Computed values

[r2SCAN+rVV10//rev-vdW-DF2] atomic nitrogen adsorbed as a layer on Co/Si-terminated CoSi₂(110), 1.21 nm² of surface per periodic cell (remark: not checked against measurements; the surface itself rearranges; lies above a mixture of thinner and denser layers in rev-vdW-DF2; may be too high, as it was run without spin; may be far too high, as forms that rebuild the surface were set aside): adlayer formation energy per adsorbate at 9.9/nm², with gas-phase N₂ as the reference state = -0.65 eV
[r²SCAN] Si-site-doped SiGe (F-43m) with 8.7×10²⁰ B atoms per cm³ (3.7% of that sublattice), long-range-ordered alloy, regularly spaced neutral dopants, constrained to the pristine r2SCAN cell, no SO coupling (remark: not checked against measurements): EV − EF = 0.327 eV, energy difference between the conduction band edge and the Fermi level (Ec − EF) = 1.085 eV
[HSE06 ΔSCF on r2SCAN geometries] amorphous In-Ga-Zn oxide (In:Ga:Zn = 2:2:1), random atom, defect-free (remark: not checked against measurements; a learned potential made the glass): Zn 2p ⟨ΔEb⟩ over 16 sites (zero at the mean Zn binding energy of the film without defects) = 0.02 eV, Zn 2p core-level binding energy shift relative to the Zn average in the defect-free film (minimum over 16 sites) = -0.43 eV, XPS binding-energy shift of Zn 2p from the zinc average in the defect-free film (highest value among 16 sites) = 0.44 eV, dispersion (1 s.d.) of zinc 2p core-level shifts among 16 sites = 0.23 eV, mean Zn 2p core-level binding-energy shift over the 10 sites bonded to 4 O (relative to the Zn mean in the defect-free film) = 0.01 eV, mean Zn 2p core-level binding-energy shift over the 6 sites bonded to 5 O (relative to the Zn mean in the defect-free film) = 0.02 eV
[r2SCAN with semicore states] amorphous In-Ga-Zn-O (In:Ga:Zn = 5:1:3), In atom (bonded to 6 O at 2.11 to 2.32 Å), melt-quench model no. 2, without defects (remark: such values missed their lab check, which had only other elements; a learned potential made the glass): C_Q (e²qQ/h) of ¹¹⁵In = 206 MHz
[r2SCAN ΔSCF] 2H-WSe₂, P replacing Se, 2H polytype, at the measured lattice, charge -1, atom: W with 1 P at 2.44 Å and 5 Se at 2.52 to 2.54 Å, 2.4 Å from the defect (remark: such values missed their lab check, which had only other elements): W 4f core-level shift relative to the perfect crystal = -0.59 eV, W 4f initial-state CLS vs. defect-free bulk = -0.62 eV, final-state relaxation contribution to the W 4f BE shift from the perfect-lattice value = 0.03 eV
[r2SCAN+rVV10] β-Si₃N₄(101̄0) with NH₂ and NH coverages of 4.5 and 4.5 nm⁻², etch step (*N)3Si(NH2) + HF(g) → (*N)3SiF + NH3(g) (HF replacing NH2), computational cell spanning 1.32 nm² in the surface plane: zero-point energy correction to the adsorption energy prior to reaction = 0.06 eV, zero-point correction ΔE_ZPE to the energy of reaction from isolated reactants to isolated products = 0.03 eV
[r2SCAN+rVV10] bare Si(100), with buckled dimers (p(2×2)), surface Si atom (bonded to 3 Si, and to Cl of the adsorbate; 0.3 Å below the adsorbate-free surface's top heavy atom) beside reacted SiH3Cl (split into SiH3 (on Si) and Cl (on Si)), coverage 0.85 per nm² (remark: other products may be lower): shortest Si–Si bond = 2.36 angstrom, upper end of the Si–Si bond-length range = 2.41 angstrom, Si(surface)-Cl(adsorbate) bond distance = 2.08 angstrom
[transition-state theory on HSE06-D3(BJ)//r2SCAN+rVV10] a-Ta₂O₅ (4.7 OH/nm²), reaction O-[C4H12NSi]* + HfCl4 → O-HfCl3* + [C4H12NSi]Cl at a full inhibitor layer of bis(dimethylamino)dimethylsilane (bound by SiMe2(NMe2)2 + H* → SiC4H12N* + C2H7N; 3.1 per nm²), surface cell area 1.27 nm², p = 10 Pa (remark: not checked against measurements; one patch of a glass that a learned potential made; the slab has a lower form; with estimated vibrations): log10 of the net rate per site in s⁻¹ at 150 °C, for this reaction in the absence of competing ones = -16.1, log10 of the net rate per site in s⁻¹ at 250 °C, for this reaction in the absence of competing ones = -13.4, log10 of the net rate per site in s⁻¹ at 350 °C, for this reaction in the absence of competing ones = -11.5
[ωB97M-V/C-PCM//B3LYP-D4] the aqueous oxidation of the Si-H bond of SiH3-H by peracetic acid, 3 further explicit waters, etchant at 1 mol/L, one-step oxidation (remark: this method missed its lab check; the change with temperature is unreliable): log10(k_Eyring/s⁻¹) per bond at 80 °C with 1 mol/L etchant = -10.1
[PBE0-D3(BJ)//ωB97X-D3(BJ)] F⁻ + CHFCl⁺ ion-pair channel of gas-phase CHF₂Cl under electron impact (remark: not checked against measurements): thermochemical threshold at 0 K = 10.18 eV
[ωB97M-V//ωB97X-D3(BJ)] the gas-phase dissociation HfHF⁻ → HfF⁻ + H (remark: not checked against measurements): 0 K dissociation energy = 3.32 eV
[r²SCAN] Ti5Si3 [P63/mcm], interstitial Ta (remark: not checked against measurements; it pushes an atom of Ti off its site): impurity formation energy of Ta with μ_Ta = E_bulk(Ta) = 3.05 eV
[r2SCAN+rVV10] 5-atom Ag cluster on a free-standing MoS₂ monolayer with 1/16 of the top-layer S atoms removed, lowest-energy structure found, unreacted with the surface (remark: this method missed its lab check; each separated part has a vacancy of its own): energy gain per atom on clustering of isolated adatoms (positive if clustering is favorable) = -0.54 eV, reaction energy for cluster(N) → cluster(N−1) + isolated adatom, all adsorbed = -0.78 eV, fragmentation energy into adsorbed clusters of 3 and 2 atoms = 0.12 eV
[r2SCAN on r2SCAN+rVV10 geometries] a-C:H network whose H atomic fraction is 36% (represented by C₉₆H₅₄), one HCl molecule (remark: not checked against measurements; the glass is a bond-switching model; for the intact gas, which may also react with the glass): solution energy E_sol at the lowest-energy site (gas-phase reference, negative = bound, median over 5 simulation cells) = -0.19 eV
[r2SCAN+rVV10] Si₂Cl₆ adsorbate on non-crystalline HfO₂ with an areal density of 6.7 OH groups per nm², 0.84 intact molecules per nm² (remark: one small patch, and a learned potential made the glass; at best metastable, as a reacted form is lower in r2SCAN+rVV10): shortest bond from adsorbate Cl to surface Hf = 2.67 angstrom, shortest bond from adsorbate Si to surface O = 1.76 angstrom, shortest hydrogen bond donated by surface O-H groups, H···Cl distance = 2.15 angstrom, largest Si-Cl bond length change upon adsorption = 0.347 angstrom, largest adsorption-induced change in Si-Si bond length = 0.046 angstrom
[r²SCAN] cation-codoped polar orthorhombic Hf₀.₅Zr₀.₅O₂ containing La (12.5% of cation sites) and W (6.25% of cation sites), fully relaxed, single Hf₁₃Zr₁₃La₄W₂O₆₄ SQS (remark: not checked against measurements): orientationally averaged ε∞ = 4.89
[PBE0-D3(BJ)//ωB97X-D3(BJ)] gas-phase dissociative ionization e⁻ + AlBr3(SMe2) → AlBr2(SMe2) + Br⁺ + 2 e⁻ (remark: not checked against measurements): thermochemical threshold at 0 K = 16.14 eV
[ωB97X-D3(BJ)] gaseous B(OMe)2, name: dimethoxoboron: B–O distance (center to ligand) = 1.347 angstrom, angle O-B-O = 121 degrees
[LAK ΔSCF on r2SCAN geometries] low-density amorphous InGaZnO₄ (4.75 g/cm³), Ga atom (neighbours O at 1.81, 1.84 and 1.87 Å; H at 1.63 Å; nearest metal Zn at 3.03 Å; 1.63 Å from the defect) at an O vacancy holding one H (charge +1; as H on metal; the missing O was bonded to 2 In and 1 Ga; nearest metals Ga at 1.8 Å, In at 2.3 Å, In at 2.7 Å, Zn at 3.2 Å and In at 3.5 Å) (remark: not checked against measurements; a learned potential made the glass; without the cell's charged background, about 0.2 eV higher per unit of positive charge): Ga 2p BE shift vs. mean Ga BE of the defect-free film = 0.48 eV
[r2SCAN with half a core hole] glassy In₂O₃, O atom (neighbours In at 2.07 Å (which has 5 O), In at 2.08 Å (6 O), In at 2.09 Å (5 O)), defect-free, melt-quenched sample 2, broadened by 1 eV, energy scale aligned to the experimental peak of ZnO (remark: not checked against measurements; a learned potential made the glass): maximum cross-section σ_max of the 1st of 2 O K-edge absorption peaks = 0.97 Mb, σ_peak (O K-edge, 2nd of 2 peaks) = 1.10 Mb
[r2SCAN+rVV10] 5-atom Al nanocluster on ML h-BN, adsorbed without reacting with the surface (remark: this method missed its lab check): energy of the heaped or upright form less the flat-lying form = 0.08 eV
[ωB97M-V//r2SCAN+rVV10] clean MgO(100), reaction Mg(hfac)2* + 2 H* (on O) → Mg vacancy holding 2 H + Mg(hfac)2(g) at a top Mg atom (originally bonded to 5 O), simulation cell with a 1.41 nm² cross-section parallel to the surface (remark: not checked against measurements; a state may be metastable; crowded by its periodic images): desorption energy of the volatile etch product = 3.13 eV
[r2SCAN+rVV10] GaF3(01-12) with one added GaF3 unit, reaction Ga(acac)2* + F* + Hacac(g) → Ga(acac)3* + HF(g) at the added Ga atom (originally bonded to 6 F), 2.01 nm² cell (remark: not checked against measurements; a state may be metastable; crowded by its periodic images): reaction energy ΔE for taking up the ligand = 0.42 eV
[r²SCAN] amorphous oxide of In and Ga in the atomic ratio 2:1, O atom (bonded to 3 Ga; 3.21 Å from the defect) at interstitial H (charge -1; as a hydroxyl; nearest metals Ga at 2.4 Å, In at 2.6 Å, In at 2.6 Å, Ga at 2.8 Å and In at 2.9 Å) (remark: such values missed their lab check; a learned potential made the glass; metals trap two of the electrons, and in HSE06 such forms are almost never as stable as charge +1): ¹⁷O C_Q = 6.15 MHz, ηQ = 0.75
[RPBE at r2SCAN's lattice] quartz (SiO₂) [P3₂21], defect pair of Zr replacing Si and a H interstitial, charge state -1, C1 symmetry: H-Si bond distance at the defect in the 72-site cell with one k-point = 1.685 angstrom
[ωB97M-V/SMD//B3LYP-D4] third transition state (TS3) on the pathway in which HF₂⁻ attacks Si(OSiH₃)₂F-OSiH₃ (a cluster representing SiO₂) in water and cleaves its Si–O bond, 3 further explicit waters, etchant at 1 mol/L, associative path; at this point: Si-O breaks: Wiberg bond index of the Si–O bond to the leaving group = 0.09, q_IAO(central Si) = 1.96 e, charge of the departing O atom in the intrinsic atomic orbital basis = -0.90 e
[detailed balance with unit sticking on rev-vdW-DF2] CH₂CH₂CH₂CH₂CHCH ring adsorbed on Co(0001) (remark: this method missed its lab check on binding energies): log10 of the thermal desorption rate constant k_des in s⁻¹ at 200 °C = 5.9, log10 of the thermal desorption rate constant k_des in s⁻¹ at 300 °C = 7.9, log10 of the thermal desorption rate constant k_des in s⁻¹ at 400 °C = 9.3
[CCSD(T)//ωB97X-D3(BJ)] gaseous IrH2F, name: fluorodihydridoiridium (remark: not checked against measurements): vertical ionization potential = 9.63 eV, adiabatic ionization energy = 9.53 eV, vertical EA = 1.05 eV, electron affinity E(optimized neutral) − E(optimized anion) = 2.37 eV, anion VDE = 2.65 eV
[r2SCAN-D4/SMD//B3LYP-D4] Zr-O bond breaking by H₂SO₄(aq) in ZrO₂ modeled as a Zr(OH)₃-OZr(OH)₃ cluster, 3 additional explicit water molecules, 1 M preassociated etchant, incoming ligand binds to the metal first (remark: this method missed its lab check; includes the metal's uptake of water; the metal may hold too few waters; forms with a further bridge, which can be much lower, were left out): ΔG(separated reactants → reactant complex) at 25 °C = -111.4 kJ/mol, free energy of the Zr–O bond-forming transition state TS1 relative to the isolated reactants at 25 °C = -83.5 kJ/mol, G(first intermediate) − G(separated reactants) at 25 °C (intermediate with the bond intact and a new non-water group on the metal) = -143.9 kJ/mol, free energy of intermediate 2, with the bond unbroken and a new non-aqua ligand on the metal centre, relative to the isolated reactants at 25 °C = -116.6 kJ/mol, G_rel of the 3rd TS (Zr-O bond-breaking step, T = 25 °C, zero at isolated reactants) = -98.5 kJ/mol, Gibbs free energy of the product complex relative to the separated reactants at 25 °C = -107.1 kJ/mol
[r²SCAN] amorphous In-Ga-Zn oxide (In:Ga:Zn = 5:1:6), Ga atom (bonded to 4 O at 1.85 to 1.90 Å), defect-free, quenched sample 4 (remark: such values missed their lab check; a learned potential made the glass): ⁷¹Ga C_Q = 15.9 MHz, ηQ = 0.13
[transition-state theory on r2SCAN+rVV10] bare Ru(0001), reaction Ti(NMe2)4 → C8H23N4Ti* + H* (by C-H scission; Ti(NMe2)4 = tetrakis(dimethylamido)titanium) at a full inhibitor layer of acetylacetone (enol) (bound by Hacac → C5H7O2* + ½ H2; 2.5 per nm²), less one molecule per cell,, 1.57 nm² cell, gas at 10 Pa (remark: not checked against measurements; assumes that the H is carried off; with estimated vibrations): log10 of the net rate per site in s⁻¹ at 150 °C, for this reaction in the absence of competing ones = 0.2, log10 of the net rate per site in s⁻¹ at 250 °C, for this reaction in the absence of competing ones = -1.1, log10 of the net rate per site in s⁻¹ at 350 °C, for this reaction in the absence of competing ones = -2.0
[r²SCAN] 4H-SiC [P63mc], vacancy of Si next to a vacancy of Si, on the quasi-cubic site of Si and the quasi-cubic site of Si, net spin 2 μB at charge 0 and 3 μB at charge -1 (remark: the same atoms are lower as another defect; the spin is unsure; may be a broken-symmetry spin state; from an extrapolated curve; such barriers missed their lab check, and real ones can be far lower): Eb,p (classical, CC diagram, q = -1 before capture) = 0.66 eV